Computed values

formula; symmetry; case; method; result
ScAg₈; #139; neutral Ag monovacancy (next to 11 Ag and 1 Sc), 27-atom cell; OFR2; density of states within about 0.4 eV of the Fermi level 0.477 states/eV per atom
SrRh₆GeAs₃; #187; neutral As monovacancy, 33-atom cell; DFT-HSE06; density of states within about 0.4 eV of the Fermi level 0.342 states/eV per atom
TaMo2CN2; P-6m2; neutral N vacancy, 24-atom cell; DFT-HSE06; density of states within about 0.4 eV of the Fermi level 0.295 states/eV per atom
Ba₂Pd₄SnSb₃; #115; neutral Sb monovacancy (5-fold site), 30-atom cell; N12; density of states within about 0.4 eV of the Fermi level 0.488 states/eV per atom
fluorite-type PtIn₂; -; Na dopant on an In site, 1 in 16; rev-vdW-DF2; density of states within about 0.4 eV of the Fermi level 0.396 states/eV per atom
WVS₄; #187; -; DFT-PBEsol; "density of states within about 0.4 eV of the Fermi level 0.304 states/eV per atom; spin polarisation near the Fermi level -18.63 %; largest spin moment on one atom 0.804 μB"
Ca5Ge3H; Fmmm; Bi substituting for Ge (9-fold site), 1 in 12; vdW-DF2; density of states within about 0.4 eV of the Fermi level 0.483 states/eV per atom
RuCu₅; #12; neutral Ru monovacancy, 30-atom cell; DFT-HSE06; density of states within about 0.4 eV of the Fermi level 0.364 states/eV per atom